Calculated properties

ωB97M-V//r2SCAN+rVV10 predicts that SiHCl$_{3}$/MgO(100), clean surface (molecular adsorption, coverage 0.71 nm⁻²) (remark: not checked against measurements; a bond of the surface opens) has an adsorption energy (negative if bound) of -1.52 eV. HSE06 gives an adatom of Cl on free-standing monolayer BiOCl (remark: not checked against measurements) a neutral defect formation energy referenced to Cl$_{2}$ gas of 1.09 eV. r2SCAN+rVV10 predicts that a C atom (in C3H7O; bonded to H, O and 2 C) of the adsorbed product of the step Ti(OiPr)4 → Ti(OiPr)3* + OiPr* on bare anatase TiO2(101) (coverage 0.86 per nm²) (remark: the product may have lower forms) has a d(C–H) of 1.10 Å, a d(C–O) of 1.42 Å, a carbon–carbon bond length of 1.52 Å and a height above the topmost non-hydrogen atom of the adsorbate-free surface of 2.2 Å. binary-encounter-Bethe (BEB) theory on Hartree-Fock orbitals with an ωB97M-V threshold predicts that gaseous ZnCl2(PMe3) (name: dichloro(trimethylphosphine)zinc) (remark: this method missed its lab check) has a maximum total EI cross section of 20.4 Å². HSE06 on r2SCAN+rVV10 geometries predicts that wurtzite GaN co-doped with Sr (4.17% of cation sites) and Sn (4.17% of cation sites) (zero stress, one Ga$_{44}$Sr$_{2}$Sn$_{2}$N$_{48}$ SQS supercell, coherent switching path through the planar layered-hexagonal structure) has a calculated E$_{gap}$ (at the transition state) of 2.37 eV. r2SCAN gives an O atom (bonded to 3 In and 1 Ga at 1.84 to 2.48 Å) in amorphous In-Ga-Zn-O (In:Ga:Zn = 3:1:1) (undefected host, quenched structure no. 5) (remark: such values missed their lab check; a learned potential made the glass) an electric quadrupole coupling constant C_Q of the O-17 nucleus of 3.31 MHz and an EFG asymmetry parameter η of 0.71. r2SCAN + T-matrix and Boltzmann transport gives Bi on As's site in zinc-blende InAs (space group F-43m) (neutral) (remark: this method missed its lab check; the host's gap nearly or wholly closes in this functional) a defect density threshold for 10% suppression of κ$_{ph}$ at T = 300 K of 5.1e+18 cm⁻³ and a defect density threshold for 50% suppression of κ$_{ph}$ at T = 300 K of 1.5e+20 cm⁻³. DD-RSH-CAM gives a P substitutional on Al in luzonite Ga$_{3}$AlAs$_{4}$ (ordered alloy) a highest stable defect charge state of 2 e. r2SCAN ΔSCF on r2SCAN+rVV10 geometries predicts that a C atom (bonded to O and Co) of intact adsorbed CoCp(CO)2 on clean (10-10)-oriented AlN surface (surface coverage 1.08 nm⁻²) (remark: not checked against measurements; less sure, as electrons probably drifted into a level that the hole pulls down) has a core-level C 1s binding-energy shift (relative to C bonded to O and Co in gaseous CoCp(CO)2) of -0.87 eV and a final-state (screening) part of the C 1s shift (relative to C bonded to O and Co in gaseous CoCp(CO)2) of -1.88 eV. r2SCAN+rVV10 gives a single Mo adatom at an A step (with a square microfacet) of Ag(111) (remark: the adatom is metastable, as it's lower once it enters or rearranges the surface) an energy change on moving from the terrace to the foot of the step of -0.677 eV. r2SCAN molecular dynamics predicts that one impact of a neutral 50 eV Ar atom on Cl-passivated Si(111) (one Cl per top-layer Si) (incident along the surface normal, aim point 0.1 Å from the topmost Si, trajectory 0.10 Å from Cl (2.1 Å above the top) and 0.10 Å from a top Si, T = 0 K, depth measured down from the topmost host atom (negative above)) (remark: one trajectory, not a mean) has a ΔE$_{pot}$ at 47.3 fs of 8.53 eV, a ΔE$_{pot}$ at 72.2 fs of 25.07 eV, a ΔE$_{pot}$ at 98.8 fs of 19.44 eV, a ΔE$_{pot}$ at 123.9 fs of 22.42 eV, a ΔE$_{pot}$ at 150.9 fs of 16.65 eV and a ΔE$_{pot}$ at 177.9 fs of 14.22 eV. HSE06 gives a Cd substitutional on Ga in hexagonal GaN (charge 0, spin 1/2, about Cs symmetry, nucleus: Ga with 4 N at 1.92 to 1.96 Å, 5.17 Å from the atom with the most spin, mean of 2 alike) (remark: the isotropic part lacks core polarization) a smallest-magnitude principal value of the ⁶⁹Ga hyperfine tensor of -9.72 MHz, an intermediate-magnitude principal value of the ⁶⁹Ga hyperfine tensor of -15.7 MHz and a gallium-69 hyperfine parameter along the principal axis of strongest coupling of -16.9 MHz. rev-vdW-DF2 predicts that SiHI$_{2}$ adsorbed on (112)-oriented, Si-terminated tetragonal MoSi$_{2}$ after prior adsorption of 8.1 Cl atoms/nm² (surface cell area 1.24 nm²) (remark: this method missed its lab check on clean surfaces; the surface itself rearranges; the layer rearranges into a higher form than its reference, and a lower one may exist; an adsorbed state may be short-lived; the layer has a lower arrangement that the search missed; may include a further rebuilding of the surface) has an adsorption energy difference from the bare surface (positive if weaker) of 1.64 eV. rev-vdW-DF2 predicts that the band of the O-H stretch of hydrogen-bonded OH2 bonded to Y (one mode per cell) at the reacting site before the step Y-O-H* + HfCl4 → Y-O-HfCl3* + HCl (earlier: YCp3 binds at O-H and loses Cp as CpH, then H2O replaces the grafted group's Cp with OH, releasing CpH (twice)) on alpha-cristobalite SiO$_{2}$ (101) surface carrying 4.9 × 10¹⁴ single silanols/cm² (cell area 1.6 nm²) (remark: such values missed their lab check in r2SCAN+rVV10; one OH had gained or lost an atom beforehand, which the equation doesn't show) has a harmonic vibrational wavenumber ν̃ of 3072 cm-1. HSE06 on r2SCAN+rVV10 geometries gives Ba-doped polar orthorhombic Hf$_{0.5}$Zr$_{0.5}$O$_{2}$ (Pca2₁) with Ba on 3.12% of cation sites and charge-compensating vacancies on 1.56% of O sites (uniform cation-plane-crossing switching path through Pbcm (oxygen crosses), (111) film, ε$_{biax}$ = -2%, one quasirandom Zr$_{16}$Hf$_{15}$BaO$_{63}$ cell) a calculated E$_{gap}$ (at the transition state) of 5.18 eV. r2SCAN predicts that Ru diffusion along the Σ3 (111)[1-10] symmetric tilt grain boundary in bcc Mo (remark: this method missed its lab check) has a diffusion barrier of the Ru interstitial or interstitialcy along [1-10] of 1.43 eV and a diffusion barrier of the Ru interstitial or interstitialcy along [11-2] of 1.43 eV. HSE06 gives an oxygen vacancy (V_O) in the vicinity of the β-Ga$_{2}$O$_{3}$(-201)/amorphous SiO$_{2}$ interface (6.1 Å into the β-Ga2O3 from interface 1, at a site bonded to 4 Ga, Fermi level at the VBM of β-Ga2O3, against O2 molecules) (remark: one site in one model; not checked against measurements) an E$_{f}$ (q = +1) of 2.09 eV and an E$_{f}$ (q = 0) of 4.89 eV. rev-vdW-DF2 gives the reaction CH3C(CH2)NCCHN* → CH3C(CH)NCCHN* + H* on Co/Si-terminated CoSi2(110) (remark: not checked against measurements) a reaction energy with each species adsorbed separately of -0.07 eV. DD-PBE0 on HSE06 geometries predicts that a vacant Ga site neighboring a Be substitutional on Ga in monoclinic Ga$_{2}$O$_{3}$ (charge -1, spin 1/2, on the Ga site with 4 O at a mean 1.84 Å and the Ga site with 6 O at a mean 2.00 Å, about C1 symmetry, nucleus: Ga with 6 O at 1.89 to 2.20 Å, 2.2 Å from the atom with the most spin) (remark: this charge is never the stable one; the ground state is unsure) has a C$_{Q}$(⁶⁹Ga) of 15.0 MHz and a ∫(ρ↑ − ρ↓) dV over the atom's Voronoi cell of 0.000 electrons. r2SCAN gives Zn diffusion via vacancies in TiSi (space group Pnma, no. 62) (replacing silicon, paired with a silicon vacancy, with b < c < a) (remark: not checked against measurements) an impurity–vacancy binding energy (positive if attractive) of -0.04 eV. r2SCAN predicts that interstitial Pd in ZrN (space group Fm-3m, no. 225) (remark: not checked against measurements; it pushes an atom of N off its site) has an E$_{sol}$(Pd) vs. bulk Pd of 8.16 eV. PBEsol on HSE06 geometries predicts that a Cr substitutional on Si in zinc-blende SiGe (space group F-43m, no. 216) (an ordered alloy, charge 0, spin 1, about Td symmetry, nucleus: Si with 4 Ge at 2.39 to 2.40 Å, 3.92 Å from the atom with the most spin, mean of 12 alike) (remark: may be spin-contaminated) has a ∫(ρ↑ − ρ↓) dV over the atom's Voronoi cell of -0.008 electrons. HSE06 predicts that P vacancy near the interface of coherently strained In$_{0.5}$Ga$_{0.5}$P on GaAs(001) (d$_{int}$ = 0.7 Å in In$_{0.5}$Ga$_{0.5}$P (interface #1), 1NN shell: 3 Ga, 1 In) (remark: one site in one model; this method missed its lab check) has an effective correlation energy U_eff at charge state +2 of -0.37 eV and an effective correlation energy U_eff at charge state +1 of 1.13 eV. HSE06 gives P on Si's site near the interface of HfO2/SiO2 on Si(001) (d = 2.1 Å into Si, interface 1: upper Si(001)/SiO$_{2}$) (remark: one site in one model; includes a wider rearrangement of the stack; this method missed its lab check) a (+1/0) charge transition level above the Si VBM of 0.65 eV. HSE06 gives Pb on Al's site in Al7BN8 (space group Cm) (an ordered alloy, on the 4b site with 4 N neighbours at a mean 1.90 Å) (remark: spin-orbit coupling matters here, and is left out; a charge may not be stable; the carriers may be the host's own; the host's gap may be too narrow; this method missed its lab check) an ε(1−/3−) − E$_{v}$ of 4.96 eV and an E$_{c}$ − ε(1−/3−) of 0.09 eV. PBEsol ΔSCF on r2SCAN+rVV10 geometries predicts that a surface Si atom (bonded to O and 3 N, and to O of the adsorbate; 2.0 Å below the adsorbate-free surface's top heavy atom) beside intact adsorbed butanal on amorphous Si2N2O with 1.7 NH2, 3.4 OH and 3.4 NH per nm² (coverage 0.85 per nm²) (remark: its lab check passed, but had no case like this; one small patch, and a learned potential made the glass; the surface is metastable, as it has a lower form) has a BE(Si 2p3/2) relative to E$_{vac}$ of the surface prior to adsorption (single-line experimental calibration) of 107.05 eV and a Si 2p3/2 chemical shift referenced to the substrate's own Si 2p3/2 line of 0.59 eV. HSE06 on r2SCAN geometries predicts that an O atom (bonded to 2 In and 2 Zn; 3.38 Å from the defect) at an O vacancy (charge 0; the missing O was bonded to 2 In and 2 Zn; nearest metals Zn at 1.6 Å, In at 1.9 Å, In at 2.4 Å, Zn at 2.6 Å and Ga at 3.3 Å) in amorphous In-Ga-Zn-O (In:Ga:Zn = 1:1:2) (remark: such values missed their lab check; a learned potential made the glass; the sign means little, as η is near 1) has an electric quadrupole coupling constant C_Q of the O-17 nucleus of 1.78 MHz. PBEsol predicts that grain-boundary diffusion of Ta along the (10-12)[1-210] symmetric tilt boundary of hcp Ru (remark: the same calculation in r2SCAN missed its lab check) has an energy of Ta in the substitutional position above its ground-state configuration there of 0.00 eV and an E(Ta_Ru + V_Ru pair) − E(most stable Ta state there) of 1.59 eV. r2SCAN + transition-state theory with a kT/h prefactor gives an As• defect bonded to one each of Al, Ga and In near the Al2O3/In0.5Ga0.5As(001) (As-terminated) interface (1.1 Å into the In0.5Ga0.5As from interface 1, the upper As-terminated (001) face of In0.5Ga0.5As against Al2O3, total charge 0, reaction: among the atoms of As-H + HF, a step that breaks As-H, Al-O and F-H and forms As-As, O-Al, O-Al, Al-O, Al-O and H-H) (remark: one path at one site in one model; a more direct path may be much lower; an end point may not be fully relaxed; may include a change elsewhere in the stack; not checked against measurements) a log10 of the ZPE-corrected reverse rate constant in s⁻¹ at 125 °C of -5.8 and a log10 of the ZPE-corrected reverse rate constant in s⁻¹ at 400 °C of 2.1. r2SCAN predicts that N_O-H complex near the a-Al$_{2}$O$_{3}$/a-InGaZn$_{4}$O$_{7}$ interface (a-Al$_{2}$O$_{3}$ side of interface 1, d = 0.3 Å) (remark: one site in one model; not checked against measurements) has an energy released on binding a free H atom, with the defect in charge state +1 both before and after of 4.42 eV, an energy released on binding a free H atom, with the defect in charge state -1 both before and after of 0.17 eV, a binding energy E$_{b}$ referenced to an isolated H atom, positive for a bound state, for the Fermi level at the valence band maximum of amorphous InGaZn$_{4}$O$_{7}$ of 4.42 eV, an energy gain on capture of a free H atom (positive if bound), Fermi level at the centre of the a-InGaZn$_{4}$O$_{7}$ gap of 4.23 eV and an energy required to remove the H atom to a free atom, with the Fermi level at the CBM of amorphous InGaZn$_{4}$O$_{7}$ of 3.57 eV. r2SCAN gives N_O defect near the interface between amorphous HfO$_{2}$ and the amorphous InGaZn$_{4}$O$_{7}$ beneath it (distance to interface 2 = 2.8 Å, in a-HfO$_{2}$, nearest neighbors 3 × Hf, 1 × Zn) (remark: one site in one model; one charge is only metastable; includes a wider rearrangement of the stack; not converged with the cell's size; the same calculation in HSE06 missed its lab check) a (+1/0) charge transition level above the VBM of amorphous InGaZn$_{4}$O$_{7}$ of 1.34 eV. PBE0-D3(BJ)//ωB97X-D3(BJ) gives the metathesis reaction SnCl$_{4}$ + Ga(CH$_{3}$)$_{3}$ → Sn(CH$_{3}$)Cl$_{3}$ + Ga(CH$_{3}$)$_{2}$Cl in the gas phase (remark: not checked against measurements) an activation enthalpy at 298 K relative to the separated reactants on the singlet surface of 11.5 kJ mol⁻¹.